Computed values

ordered In₀.₅Al₀.₁₂₅Ga₀.₃₇₅P₀.₇₅As₀.₂₅ (space group Pm) | PW91 (remark: doubtful: it includes the strain energy of another functional's geometry) | E_mix (ref. In₂Ga₂P₃As and In₂Al₂P₃As, both R3m) 0.743 meV/atom